Ba3MgO (Pm-3m)
functional: DFT (r2SCAN)
electronic DOS in a window of about ±0.4 eV centered on the Fermi energy: 0.870 states/eV per atom

GaAuPtMg2 (C2/c)
functional: rev-vdW-DF2
electronic DOS in a window of about ±0.4 eV centered on the Fermi energy: 0.313 states/eV per atom

Nb3MoW (Cmcm)
functional: hybrid DFT (HSE06)
electronic DOS in a window of about ±0.4 eV centered on the Fermi energy: 0.733 states/eV per atom
ΔE_mix vs. I4/mmm Nb3Mo2 and I4/mmm Nb3W2: 2.321 meV atom⁻¹

AuAg2Pt3Ca3Sr3 (C2)
functional: DFT (PBEsol)
electronic DOS in a window of about ±0.4 eV centered on the Fermi energy: 0.408 states/eV per atom
Voigt–Reuss–Hill shear modulus: 22.35 GPa
VRH-averaged elastic modulus E: 58.45 GPa
frequency of the highest optical mode at Γ in the computed cell: 184.8 cm⁻¹
ΔE_mix vs. Amm2 SrCaPtAu and Amm2 SrCaPtAg: -0.996 meV atom⁻¹
Poisson's ratio (Voigt–Reuss–Hill average): 0.308

Si3P4 (Fd-3m)
functional: optB86b-vdW
remark: doubtful
electronic DOS in a window of about ±0.4 eV centered on the Fermi energy: 0.367 states/eV per atom

Cd6Se2Te3S (C2)
functional: optB86b-vdW
electronic DOS in a window of about ±0.4 eV centered on the Fermi energy: 0.281 states/eV per atom

ordered Cr4Al0.5In0.5 (P-1)
functional: r²SCAN-L
remark: not the ground state; doubtful
electronic DOS in a window of about ±0.4 eV centered on the Fermi energy: 0.725 states/eV per atom
ΔE_mix vs. I4/m Cr4Al and I4/m Cr4In: 17.27 meV atom⁻¹

PdNi2V (P4/mmm)
functional: PBEsol+SOC
electronic DOS in a window of about ±0.4 eV centered on the Fermi energy: 1.100 states/eV per atom
largest single-site spin moment (m_max): 1.048 Bohr magnetons
maximum absolute m_orb over all atomic sites: 0.026 Bohr magnetons

Ca6Mg2Cu3Ag (I4mm)
functional: DFT (PBEsol)
electronic DOS in a window of about ±0.4 eV centered on the Fermi energy: 0.727 states/eV per atom
Voigt–Reuss–Hill shear modulus: 17.20 GPa
VRH-averaged elastic modulus E: 44.23 GPa
frequency of the highest optical mode at Γ in the computed cell: 207.7 cm⁻¹
ΔE_mix vs. P4/mmm Ca3MgAg2 and P4/mmm Ca3MgCu2: 4.282 meV atom⁻¹
Poisson's ratio (Voigt–Reuss–Hill average): 0.286

ordered Hf0.25Zr0.75VGe (I4mm)
functional: hybrid DFT (HSE06)
electronic DOS in a window of about ±0.4 eV centered on the Fermi energy: 0.344 states/eV per atom

Fe3Ni2 (I4/mmm)
functional: DFT (PBEsol)
electronic DOS in a window of about ±0.4 eV centered on the Fermi energy: 0.917 states/eV per atom
spin polarization ratio near the Fermi energy: -5.48 %
frequency of the highest optical mode at Γ in the computed cell: 322.1 cm⁻¹
largest single-site spin moment (m_max): 2.553 Bohr magnetons
lab value: Fe0.6Ni0.4 (alloy, Fm-3m): ordered moment 2.44 μB (polycrystal, for Fe, 298 K, disordered, neutron scattering)

PtPd4Bi (C2/m)
functional: hybrid DFT (HSE06)
electronic DOS in a window of about ±0.4 eV centered on the Fermi energy: 0.455 states/eV per atom

Sn7Ge3PbSi (P3m1), under 4.5 GPa pressure
functional: DFT (r2SCAN)
electronic DOS in a window of about ±0.4 eV centered on the Fermi energy: 0.057 states/eV per atom

AlIn2N2Sb (P3m1)
functional: hybrid DFT (HSE06)
remark: doubtful
electronic DOS in a window of about ±0.4 eV centered on the Fermi energy: 0.119 states/eV per atom

Ni3Ga2Al (P4/mmm)
functional: hybrid DFT (HSE06)
electronic DOS in a window of about ±0.4 eV centered on the Fermi energy: 0.304 states/eV per atom

PtFrH2 (Cmcm)
functional: HISS
electronic DOS in a window of about ±0.4 eV centered on the Fermi energy: 0.151 states/eV per atom

NbTiC (Cm)
functional: mBEEF
electronic DOS in a window of about ±0.4 eV centered on the Fermi energy: 0.668 states/eV per atom

ordered Ta0.8Nb0.2 (P-1)
functional: LAK
electronic DOS in a window of about ±0.4 eV centered on the Fermi energy: 1.235 states/eV per atom

LaYSbSe (P2/m)
functional: DFT (PBEsol)
electronic DOS in a window of about ±0.4 eV centered on the Fermi energy: 0.424 states/eV per atom
Voigt–Reuss–Hill shear modulus: 37.30 GPa
VRH-averaged elastic modulus E: 94.78 GPa
frequency of the highest optical mode at Γ in the computed cell: 187.8 cm⁻¹
ΔE_mix vs. R-3m La2SbSe and R-3m Y2SbSe: 33.83 meV atom⁻¹
Poisson's ratio (Voigt–Reuss–Hill average): 0.271

Pt2NbMg (Cmmm)
functional: MS-PBEl
electronic DOS in a window of about ±0.4 eV centered on the Fermi energy: 0.399 states/eV per atom

Co6Ti4ScLu (I4/mmm)
functional: PBEsol+SOC
electronic DOS in a window of about ±0.4 eV centered on the Fermi energy: 0.924 states/eV per atom
largest single-site spin moment (m_max): 0.758 Bohr magnetons
maximum absolute m_orb over all atomic sites: 0.036 Bohr magnetons

BaMg (Pmma)
functional: vdW-DF3-opt2
electronic DOS in a window of about ±0.4 eV centered on the Fermi energy: 0.999 states/eV per atom

cobalt digermanide (Fm-3m)
functional: DFT (r2SCAN)
remark: doubtful
electronic DOS in a window of about ±0.4 eV centered on the Fermi energy: 0.477 states/eV per atom

TiNbCo2NiAl (C2/m)
functional: hybrid DFT (HSE06)
electronic DOS in a window of about ±0.4 eV centered on the Fermi energy: 0.491 states/eV per atom
frequency of the highest optical mode at Γ in the computed cell: 401.8 cm⁻¹